First-principles data

formula; symmetry; case; method; remark; result
gaseous CrOF⁻; -; quintet, anion of: fluorooxochromium; ωB97X-D3(BJ); -; "vibrational wavenumber in the harmonic approximation (mode 1 out of 3, lowest first) 158 1/cm; vibrational wavenumber in the harmonic approximation (mode 2 out of 3, lowest first) 539 1/cm; vibrational wavenumber in the harmonic approximation (mode 3 out of 3, lowest first) 884 1/cm"
scandium (Sc); P63/mmc; 1/3[-12-10](10-11) slip; RPBE on r2SCAN geometries; not checked against measurements; unstable stacking energy, atoms relaxed only perpendicular to the fault plane 506 mJ/m²
F adatom on Ir(111) precovered with 7.8 O atoms per nm²; -; slab area 1.03 × 10⁻¹⁴ cm² per cell; rev-vdW-DF2; -; "Bader net charge Q_ads -0.55 e; ΔWF on adsorption 0.38 eV; wavenumber of the stiffest harmonic adsorbate mode 507 1/cm"
isolated slab with 8 metal-atom layers built from bulk ferroelectric Pca21 Hf0.5Zr0.5O2 in the (101) orientation; -; polar along c, Hf and Zr ordered in alternate layers, positive face carrying 2 extra OH⁻ and negative face 2 extra H⁺ per 37 Å²; one-shot HSE06 on r2SCAN+rVV10 orbitals and geometries; not checked against measurements; parent-crystal ΔE vs. bulk monoclinic (P21/c) 66.1 meV per cation
first intermediate in the aqueous cleavage of the Si-N bond of Si(NH2)3-NHSiH3 (a cluster model of silicon nitride) by H2O2 (keeping its O-O bond); -; "3 further explicit waters, etchant at 1 mol/L, associative path; at this point: adduct"; ωB97M-V/SMD//B3LYP-D4; -; "Wiberg index of the scissile Si–N bond to the leaving group 0.73; IAO charge on the central Si atom 1.71 e; IAO-derived partial atomic charge on the N being displaced -1.18 e; Si-O WBO (newly formed bond) 0.52"
PZT 50/50 (Pb2ZrTiO6); R3m; W at the Ti position (WTi); r2SCAN; the spin is unsure; "no. of unpaired e⁻ (charge +2) 0.0; no. of unpaired e⁻ (charge +1) 1; no. of unpaired e⁻ (charge 0) 2; local magnetic moment on the W atom in charge state +1, within its PAW sphere 0.72 Bohr magnetons; local magnetic moment on the W atom in charge state 0, within its PAW sphere 1.29 Bohr magnetons"
surface dissociation step AlCl2* + * → AlCl* + Cl* on Al/Rh-terminated RhAl(110); -; -; rev-vdW-DF2; -; "d(Al–Cl) at the transition state for the bond being cleaved 2.70 Å; magnitude of the imaginary frequency at the transition state in the rigid-slab approximation 88 1/cm; Bader charge on the adsorbate in the transition state (net) 0.28 e; ZPE difference between transition state and initial state -0.01 eV"
aqueous-phase reaction in which HO2⁻ oxidizes the Ge-Ge bond of the germanium model cluster GeH(OH)2-GeH3; -; 3 additional explicit water molecules, 1 M etchant, stepwise oxidation; r2SCAN-D4/SMD//B3LYP-D4; "this method missed its lab check; ωB97M-V's barriers for Ge and SiGe are far above those from measured etch rates"; "Gibbs energy of activation at 25 °C taken as the largest increase from the reactants or any preceding minimum 34.6 kJ mol⁻¹; log10 of the pseudo-first-order Eyring rate constant per bond in s⁻¹ at 25 °C and 1 mol/L etchant 6.7"
clean GaN(10-10); -; "reaction GeH4(g) → GeH3* + H* (dissociative adsorption; GeH3 goes to the N atom and H to the Ga atom) at two bonded surface atoms (bare Ga and bare N), 1.32 nm² cell"; r2SCAN+rVV10; not checked against measurements; "reactant adsorption energy (negative if bound) -0.47 eV; reaction energy ΔE, separated reactants → product -2.04 eV; reaction energy for the lowest-energy site found, from separated reactants to product -2.35 eV"
clean Ru(0001); -; "Mo atom (in ClMoO; bonded to O and Cl, and to 2 Ru of the surface) of reacted MoOCl4 (split into ClMoO (on Ru) and 3 × Cl (on Ru)), surface concentration Γ = 0.99 nm⁻²"; RPBE ΔSCF on r2SCAN+rVV10 geometries; "its lab check passed, but had no case like this; its calibration, in a metal, may not carry over; other products may be lower; less sure for a transition metal in a compound"; binding energy of the Mo 3d5/2 photoemission line (zero at the Fermi level, calibrated using one measured line) 228.52 eV
aqueous conversion of [In(C3H11N2)(OH)(H2O)4]³⁺ (octahedral, singlet, ligand bound by 1 amine N, protonated at amine N) to [In(C3H11N2)(OH)(H2O)5]³⁺ (pentagonal bipyramidal, singlet, ligand bound by 1 amine N, protonated at amine N); -; "balanced by liquid water; ligand, in any protonation state: 1,3-diaminopropane"; ωB97M-V/SMD//B3LYP-D4 with 12 explicit outer waters and a learned potential's vibrations; "not checked against measurements; unsure by about 10 kJ/mol"; standard ΔG at 25 °C 37.0 kJ mol⁻¹
isolated slab with 5 metal-atom layers built from bulk ferroelectric Pca21 HfO2 in the (111) orientation; -; polar axis along c, 1 HF adsorbed on each surface per 45 Å² cell; r2SCAN+rVV10; "not checked against measurements; sensitive to the arrangement of H; the k-mesh can miss a band edge"; "EA (bulk band edge, positive polar face) 1.67 eV; depth of the bulk conduction band minimum below the vacuum level of the negative polar face 3.86 eV"
pristine Si(100) in the p(2×2) asymmetric-dimer structure; -; etch step CH2F2(g) → CH2F (on 1 Si) + F (on 1 Si) (CH2F2 breaking its C-F bond), simulation box with 1.18 nm² in-plane area; HSE06-D3(BJ)//r2SCAN+rVV10; not checked against measurements; "activation energy from the adsorbed state 0.36 eV; transition-state energy minus the sum of the isolated reactant energies 0.13 eV; largest energy rise from any state to a later one on the reaction profile (overall barrier) 0.36 eV"
tetragonal rutile stannic oxide; -; Si at the O position (SiO), μi = μi(pure element) for every species; rev-vdW-DF2 with HSE06 band edges; "an unsure finite-size correction; not checked against measurements"; "defect formation energy E^f for a mid-gap Fermi level 0.27 eV; defect charge state q (EF at midgap) 4 e"
gas-phase reaction Al(SiCl3)Cl2 → AlCl2 + SiCl3; -; -; a collision-limit estimate on ωB97M-V//PBE0-D3(BJ); not checked against measurements; "log10 of the upper limit to the high-pressure-limit rate constant (s⁻¹) at 200 °C -14.4; log10 of the upper limit to the high-pressure-limit rate constant (s⁻¹) at 300 °C -8.6; log10 of the upper limit to the high-pressure-limit rate constant (s⁻¹) at 400 °C -4.6"
amorphous InGaZnO4 quenched at 3 K/ps; -; "Zn atom (bonded to 4 O; 2.17 Å from the defect) at an O vacancy (charge +2; the missing O was bonded to 1 In, 1 Ga and 1 Zn; nearest metals Zn at 2.2 Å, Ga at 2.5 Å, In at 2.7 Å, Ga at 3.2 Å and In at 3.4 Å)"; r2SCAN; "such values missed their lab check; a learned potential made the glass"; "⁶⁷Zn quadrupole coupling constant (C_Q) 41.5 MHz; η (EFG) 0.83"